First-principles data

formula & system & functional & remark & shortest Ru-Cu distance from the solute [Å] & shortest Ru-Al distance from the solute [Å] & Bader charge of the Ru solute [e] & Hirshfeld-partitioned magnetic moment of solute Ru [μB] & atomic volume of the Ru solute (Voronoi) [Å³] \\
\hline
Ru at the coincidence interface of Cu(111) with Al-terminated α-Al2O3(0001) & most stable site, one solute atom per 0.72 nm², matched at 13:4 surface cells, rotated by 13.9°, Al2O3 strained by -4.2% and -4.2% & r²SCAN & an idealized interface, with no sites tried inside the Al2O3 & 2.51 & 2.63 & -0.65 & 0.00 & 12.9 \\